Simulation summary

SnSi3O8 (space group C2), +3% uniaxial strain along [010] | SevenNet-0 (machine-learned potential) | cell volume per atom: 17 Å3/atom
PbGeSi₁₄ (space group P-42m, No. 111) | PBE | volumetric mass density: 3.228 g/cm3 | avg. NN distance rNN: 2.397 Å | length of lattice vector a: 5.573 Å | unit cell dimension c: 11.15 Å | average of the 4 shortest interatomic distances from the Pb site: 2.599 Å
SrCdO2 (space group P4/mmm) | PBEsol | volumetric mass density: 6.483 g/cm3 | avg. NN distance rNN: 2.445 Å | length of lattice vector a: 3.486 Å | unit cell dimension c: 4.890 Å | average of the 6 shortest interatomic distances from the Sr site: 2.458 Å
SnBiSbTe4 (space group I-4m2) | LDA | cell volume per atom: 33 Å3/atom
Zr₃HfO₈ (space group C2/m, No. 12) | r2SCAN (remark: doubtful: it includes the strain energy of another functional's geometry) | formation energy: -3.8 eV/atom
Zr₂SrBaO₆ (space group Pmm2, No. 25), -1.2% strain applied along the [001] axis | LDA (remark: doubtful: the cell's symmetry or starting geometry may have kept it from a lower structure) | computed minimum direct band gap: 3.384 eV
Fe₂SSe (space group P4/nmm, No. 129), biaxially strained by -3% in the (001) plane | rev-vdW-DF2 (remark: doubtful) | length of lattice vector a: 3.492 Å | unit cell dimension c: 10.77 Å | volumetric mass density: 5.630 g/cm3 | avg. NN distance rNN: 2.227 Å | minimum distance from S to its nearest neighbors: 2.159 Å | maximum first-shell bond length around sulfur: 2.159 Å
TiNiPr₂O₆ (space group Fm-3m, No. 225), under 12 GPa | PBEsol | length of lattice vector a: 7.510 Å | volumetric mass density: 7.594 g/cm3 | avg. NN distance rNN: 2.029 Å | minimum distance from Ni to its nearest neighbors: 1.871 Å | maximum first-shell bond length around nickel: 1.871 Å | ΔV/V0: -5.319 %
AgCuNi₂ (space group F-43m, No. 216) | PBEsol | net spin moment: 0.1 μB/atom
ZrTa2Nb3N6 (space group C2/m), at 8 GPa | PBEsol | cell volume per atom: 11 Å3/atom
Al₆SbAs₅ (space group P3m1, No. 156) | r2SCAN | computed VBM–CBM gap: 0.9 eV
Nb₂TiSi₆ (space group C222, No. 21) | PET-OMAD-S (machine-learned potential) | formation energy: -0.7 eV/atom